First-principles data

triclinic Hf$_{4}$ZrTiS$_{2}$Se$_{10}$ [P1, triclinic] | HSE06+D3 | mixing enthalpy with respect to Cm Hf$_{2}$TiSSe$_{5}$ and Cm Hf$_{2}$ZrSSe$_{5}$ 2.077 meV atom⁻¹